Mo6CdS8 (R-3): theory against experiment

Lattice constant a: calculated: DFT-r2SCAN 9.424 Å | expt.: 9.437 Å (Chevrel phase, rhombohedral, hexagonal axes)
Band gap: calculated: DFT-HSE06 0.00 eV; DFT-r2SCAN 0.00 eV | expt.: 0 eV (Chevrel, a metal, no gap)
Lattice constant c: calculated: DFT-r2SCAN 10.83 Å | expt.: 10.729 Å (Chevrel phase, rhombohedral, hexagonal axes)